formula; symmetry; system; functional; remark; result
Pt-Ag compound Pt3Ag2; P-3m1, trigonal; (10-11) slab, film 9.4 angstroms in thickness; SOGGA; -; density of states N(E) averaged over approximately E_F ± 0.2 eV 0.879 states/eV per atom
SiTe; Cmc21; -; SevenNet-l3i5+D3(BJ) (machine-learned potential); doubtful; average volume per atom 27.7 Å³ per atom
ordered Cs0.75Rb0.25CO; Amm2, orthorhombic; -; MACE-MPA-0 (machine-learned potential); -; highest Gamma-point phonon wavenumber of the calculated cell 1958 1/cm
Hf2VSe3Te3; Cm, monoclinic; 2D slab, 1 ML; rVV10; doubtful; vacuum work function 5.29 eV
Au4Ag3Bi; Pmma; neutral Au-on-Ag antisite (site 1 of 3), 32-atom cell; SCAN+rVV10; doubtful; density of states N(E) averaged over approximately E_F ± 0.4 eV 0.268 states/eV per atom
La-Cu compound LaCu2; -; (110)-oriented film, approximately 13 Å thick, with Au on the outermost Cu sites; r2SCAN meta-GGA; -; vacuum work function 3.37 eV
In4Ga3P2As5; R3m; neutral As-on-P antisite (site 1 of 2), 42-atom cell, from the pure elements; PET-OMat-S (machine-learned potential); -; formation energy E_f -0.10 eV
vanadium tungsten nitride (V2W3N5); Cm, monoclinic; neutral N monovacancy (v_N) (site 4 of 5), 30-atom host supercell; r2SCAN meta-GGA; -; "average outward displacement of the defect's nearest neighbors -0.020 Å; largest host-atom relaxation distance 0.040 Å"